Calculated properties

| compound | functional | remark | log10 of the desorption rate constant in s⁻¹ at 200 °C | log10 of the desorption rate constant in s⁻¹ at 300 °C | log10 of the desorption rate constant in s⁻¹ at 400 °C |
|---|---|---|---|---|---|
| Rh(111) with adsorbed CH<sub>2</sub>CO | detailed balance with unit sticking on r2SCAN+rVV10//rev-vdW-DF2 | the same calculation in rev-vdW-DF2 missed its lab check on binding energies; the slab's lower magnetic state isn't used | -3.7 | 0.0 | 2.6 |
| Mo(110) with adsorbed MoO<sub>2</sub>F<sub>2</sub> | detailed balance with unit sticking on rev-vdW-DF2 | this method missed its lab check on binding energies | -24.8 | -17.4 | -12.2 |
| MoOI<sub>4</sub> on Si-terminated tetragonal MoSi<sub>2</sub>(112) | detailed balance with unit sticking on optB88-vdW//rev-vdW-DF2 | the same calculation in rev-vdW-DF2 missed its lab check on binding energies; the surface itself rearranges; some starts fell apart, so it may be short-lived | -24.9 | -17.3 | -12.1 |
| Al(N(CH3)2)F2 adsorbed on Al-terminated Al3Ta(110) | detailed balance with unit sticking on RPBE//rev-vdW-DF2 | the same calculation in rev-vdW-DF2 missed its lab check on binding energies | 0.5 | 3.5 | 5.7 |
| Ru(0001) with adsorbed SiO | detailed balance with unit sticking on r2SCAN+rVV10//rev-vdW-DF2 | the same calculation in rev-vdW-DF2 missed its lab check on binding energies | -17.9 | -12.0 | -7.8 |
| CH<sub>3</sub>CHCHC(CH<sub>3</sub>)O adsorbed on the Co/Si termination of CoSi<sub>2</sub>(110) | detailed balance with unit sticking on r2SCAN+rVV10//rev-vdW-DF2 | the same calculation in rev-vdW-DF2 missed its lab check on binding energies | -5.6 | -1.2 | 1.8 |
| CH<sub>3</sub>Cl adsorbate on γ-phase TiAl(110) with Al termination | detailed balance with unit sticking on rev-vdW-DF2 | this method missed its lab check on binding energies | 11.4 | 11.9 | 12.1 |
| CH<sub>2</sub>CHCCH on Al-terminated θ-CuAl<sub>2</sub>(001) | detailed balance with unit sticking on RPBE//rev-vdW-DF2 | the same calculation in rev-vdW-DF2 missed its lab check on binding energies | 0.1 | 3.4 | 5.7 |
| SiI<sub>3</sub>CH<sub>3</sub> adsorbed on Si-terminated TiSi<sub>2</sub>(111) (Strukturbericht C54) | detailed balance with unit sticking on rev-vdW-DF2 | this method missed its lab check on binding energies | 10.7 | 11.8 | 12.5 |
| Al(C<sub>2</sub>H<sub>5</sub>)<sub>2</sub>Cl adsorbed on the Al/Ir termination of IrAl(110) | detailed balance with unit sticking on r2SCAN+rVV10//rev-vdW-DF2 | the same calculation in rev-vdW-DF2 missed its lab check on binding energies | -5.9 | -1.6 | 1.4 |
| adsorbed Al(N(CH<sub>3</sub>)<sub>2</sub>)3 on the aluminum-terminated (110) surface of Al<sub>3</sub>Ti | detailed balance with unit sticking on r2SCAN+rVV10//rev-vdW-DF2 | the same calculation in rev-vdW-DF2 missed its lab check on binding energies | -9.8 | -4.7 | -1.1 |
| H<sub>2</sub> adsorbed on the Al/Sc termination of Al<sub>3</sub>Sc(111) | detailed balance with unit sticking on rev-vdW-DF2 | this method missed its lab check on binding energies | 11.8 | 12.1 | 12.3 |